Simulation summary

Measurements on Bi7Ta3O18 (phase not stated) find a density of 9.395 g/cm³ (from XRD lattice parameters). When Bi7Ta3O18 (space group No. 12) is calculated with DFT (r2SCAN), the ρ is 9.33 g/cm3, the decomposition energy (negative if stable) is 4 meV per atom and the E_coh per atom is 5.27 eV atom⁻¹.
When the (210) surface plane of ordered Zr3Ge0.5Si0.5 (space group No. 81) is calculated with DFT (r2SCAN), the work function is 3.64 eV.
We ran DFT (r2SCAN) on the (111) surface plane of Cu3Au-type PtCu3 (slab: large) and found that its r2SCAN E_ad(H2O) is -0.34 eV, its r2SCAN E_ad(NH3) is -0.80 eV and its r2SCAN adsorption energy difference (H2O minus NH3) is 0.45 eV.
We ran r2SCAN+rVV10 on Ni2Mn2Th5N9 (space group I4/mmm) and found that its total magnetic moment per atom is 0.00 Bohr magnetons per atom.
When BaIr2C (space group No. 123) is calculated with DFT (r2SCAN), the volume per atom is 20.8 Å³ per atom.
When Ca4Ni3FeO8 (space group R-3m) is calculated with r2SCAN+U, the ΔE_f is -2.24 eV atom⁻¹.
When the (311) surface plane of Sm2FeRh5B2 (space group No. 127) is calculated with DFT (r2SCAN), the surface energy per unit area is 1.60 J/m2.
When La16MnIr7O48 (space group No. 2) is calculated with DFT (r2SCAN), the K_0 is 80 GPa.
When Zr5O2 (space group No. 15) is calculated with DFT (r2SCAN), the volume per atom is 17.1 Å³ per atom.
We ran r2SCAN+U on Be2NiMnAl2O8 (space group No. 14) and found that its volume per atom is 8.5 Å³ per atom.
We ran r2SCAN+rVV10 on KLa3Pd2Te3 (space group No. 164) and found that its ρ is 6.08 g/cm3, its decomposition energy (negative if stable) is 52 meV per atom, its E_coh per atom is 4.75 eV atom⁻¹ and its total density of states (TDOS) at E_F is 0.26 per eV per atom.
When Li2Mg3Ni2AlO8 (space group No. 2) is calculated with r2SCAN+U, the calculated direct gap E_g^dir is 0.81 eV.
We ran DFT (r2SCAN) on Zr2N2Po (space group No. 11) (remark: with spin-orbit coupling) and found that its decomposition energy (negative if stable) is 58 meV per atom.
When NaGaGe2Se6 (space group No. 9) is calculated with the study of doping limits (r2SCAN+rVV10, against HSE06's band edges), the p-type Fermi-level pinning energy above the valence-band maximum is 0.80 eV, the n-type doping limit below the conduction band minimum is 0.62 eV and the lesser of the p-type doping limit above E_V and the n-type doping limit below E_C is 0.62 eV.
When BiNb3O9 (space group No. 11) is calculated with DFT (r2SCAN), the total magnetic moment per atom is 0.00 Bohr magnetons per atom.
We ran r2SCAN+rVV10 on Ca4Bi2Al8Te13 (space group I-4) and found that its total magnetic moment per atom is 0.00 Bohr magnetons per atom.
When Sc2Se2S (space group C2/m) is calculated with G₀W₀@r2SCAN (with r2SCAN's spin-orbit coupling added), the minimum vertical band gap from one-shot GW with spin-orbit coupling is 2.82 eV and the calculated difference between the direct and fundamental band gaps (G0W0+SOC) is 0.86 eV.
When ZnReO3F3 (space group No. 31) is calculated with hybrid DFT (HSE06), the calculated E_gap is 4.68 eV.
When Cu23O12 (space group No. 16) is calculated with r2SCAN+U+rVV10, the volume per atom is 12.5 Å³ per atom.
When silicon ditelluride (SiTe2) (space group No. 122) is calculated with DFT (r2SCAN), the ΔE_f is -0.07 eV atom⁻¹.
When the (0001) surface plane of BiMg2Te2 (space group No. 164) is calculated with r2SCAN+rVV10, the ionization potential (IP) is 4.06 eV.
When ordered Mg0.8Cd0.2Te (space group No. 156) is calculated with r2SCAN+rVV10, the ρ is 4.18 g/cm3, the decomposition energy (negative if stable) is 1 meV per atom and the E_coh per atom is 3.04 eV atom⁻¹.
We ran hybrid DFT (HSE06) on Mg2ZnO3 (space group Immm) and found that its electron complexity factor (HSE06) is 1, its HSE06 electron effective mass along the lightest direction is 0.33 m_0, its effective mass m* of electrons along the axis of largest mass from the HSE06 hybrid functional is 0.33 m_0, its assured n-type complexity factor calculated with the HSE06 hybrid functional is 1 and its assured HSE06 electron DOS effective mass is 0.32 m_0.
We ran a search for hops corrected in HSE06 (with a learned potential, which alone relaxed some or all structures) on h-yttrium indium oxide (ion: Cu, by: interstitial, directions: 1) and found that its copper interstitial migration energy along the most favorable pathway (HSE06) is 0.72 eV.
We ran r2SCAN+rVV10 on KAgTeS3 (space group No. 14) and found that its volume per atom is 25.9 Å³ per atom.
We ran r2SCAN+rVV10 on Ag4Ti3S8 (space group P3m1) and found that its total magnetic moment per atom is 0.00 Bohr magnetons per atom.
We ran DFT (r2SCAN) on Hf2Zr3N6 (space group P-3m1) and found that its volume per atom is 12.1 Å³ per atom.
When GeV2O4(OH)2 (space group Pnma) is calculated with r2SCAN+U, the largest atomic magnetic moment is 1.50 μ_B, the magnetization is 0.00 T and the energetic preference for ferromagnetism over the lowest-lying alternative ordering is -30 meV per magnetic atom.
When CuIr2O6 (space group No. 150) is calculated with DFT (r2SCAN), the shear modulus G is 107 GPa and the Young's modulus of elasticity is 280 GPa.
We ran DFT (r2SCAN) on TiTa2CN2 (space group P63/mmc) and found that its shear modulus G is 225 GPa and its Young's modulus of elasticity is 550 GPa.
When Sb2Te3 (rhombohedral, R-3m) is measured, the formation enthalpy is -56.5 kJ/mol, or -0.117 eV/atom (298 K). When antimony telluride (Sb2Te3) (space group No. 62) is calculated with r2SCAN+D4, the ΔE_f is -0.10 eV atom⁻¹.
When the (110) surface of TiAl2Ge (space group I4/mmm) is calculated with DFT (r2SCAN), the surface energy per unit area is 1.31 J/m2.